DFT results

HISS predicts that S on O's site next to a vacancy of Ga in beta-Ga2O3 (C2/m) (on the Ga site with 4 O neighbours at a mean 1.84 Å and the O site with 3 Ga neighbours at a mean 1.87 Å, net spin 0 μB at charge +1 and 1 μB at charge 0) (remark: one charge is never the lowest (negative U); the same atoms are lower as another defect; a lower electronic state was found; it has rearranged away from the named sites; such values missed their lab check) has a vertical optical ionization energy, electron to the conduction band, initial charge state 0 of 4.08 eV.
HSE06 predicts that a pair made of interstitial hydrogen and an oxygen vacancy in ordered Hf₀.₅Zr₀.₅O₂ (Pc) (1Hf+2Zr-coordinated O site (mean 2.11 Å), net spin polarization 1 μB in the -2 charge state and 0 μB in the -3 charge state) (remark: such energies were too low in their lab check) has a vertical optical ionization energy, electron to the conduction band, initial charge state -3 of 1.25 eV.
r2SCAN gives a pair made of interstitial hydrogen and substitutional tungsten on the hafnium site in monoclinic HfO₂ (P2₁/c) (total spin moment of 2 μB in the -1 charge state and 1 μB in the -2 charge state, with a metastable structure in the -2 charge state) (remark: one charge would lose its carrier to a band; such energies were too low in their lab check) a vertical optical ionization energy, electron to the conduction band, initial charge state -2 of 0.93 eV.
DD-r²SCAN gives a pair made of interstitial fluorine and substitutional magnesium on the silicon site in 4H-SiC (Si_h site, net magnetic moment 0 μB at q = -1 and 1 μB at q = -2, not the lowest-energy form but a metastable one at q = -1) (remark: a lower electronic state was found; one charge is never the lowest (negative U); such values missed their lab check) a vertical optical ionization energy, electron to the conduction band, initial charge state -2 of 2.95 eV and a classical (Franck-Condon) emission energy for radiative hole capture at charge -2 of 0.56 eV.
HSE06 gives substitutional silicon on the yttrium site in C-type Y₂O₃ (on Y bonded to 6 O at 2.28 Å on average, magnetization 1 μB per cell at charge 0 and 0 μB per cell at charge -1, not the lowest-energy form at charge -1) (remark: one charge is never the lowest (negative U); a lower electronic state was found; such energies were too low in their lab check) a vertical optical ionization energy, electron to the conduction band, initial charge state -1 of 1.00 eV.
r2SCAN predicts that a pair made of an oxygen vacancy and substitutional gallium on the aluminum site in corundum (Al₂O₃) (net magnetization 1 μB (q = -1), 0 μB (q = -2)) (remark: a lower electronic state was found; such energies were too low in their lab check) has a vertical optical ionization energy, electron to the conduction band, initial charge state -2 of 2.04 eV and a classical (Franck-Condon) emission energy for radiative hole capture at charge -2 of 5.11 eV.
r2SCAN gives Ge on Mg's site in MgO (Fm-3m) (net spin 0 μB at charge +2 and 1 μB at charge +1) (remark: one charge is never the lowest (negative U); such energies were too low in their lab check) a vertical optical ionization energy, electron to the conduction band, initial charge state +1 of 4.06 eV and a classical (Franck-Condon) emission energy for radiative hole capture at charge +1 of 1.63 eV.
r2SCAN predicts that Fe on Ga's site next to a vacancy of N in wurtzite GaN (P63mc) (net spin 4 μB at charge 0 and 3 μB at charge -1) (remark: such energies were too low in their lab check) has a vertical optical ionization energy, electron to the conduction band, initial charge state -1 of 1.37 eV and a classical (Franck-Condon) emission energy for radiative hole capture at charge -1 of 1.00 eV.
HSE06 gives substitutional nitrogen on the oxygen site in A-type La₂O₃ (net magnetization 0 μB (q = +5), 1 μB (q = +4)) (remark: an unsure charge correction; the host also self-traps holes; such energies were too low in their lab check) a vertical excitation energy from the VBM to the defect level, initial charge state +5 of 2.57 eV.
HISS predicts that Tc on Si's site in β-Si3N4 (P63/m) (net spin 0 μB at charge -3 and 1 μB at charge -4, in a metastable form at charge -4) (remark: one charge is never the lowest (negative U); an unsure charge correction; such values missed their lab check) has a vertical optical ionization energy, electron to the conduction band, initial charge state -4 of 1.63 eV and a classical (Franck-Condon) emission energy for radiative hole capture at charge -4 of 4.99 eV.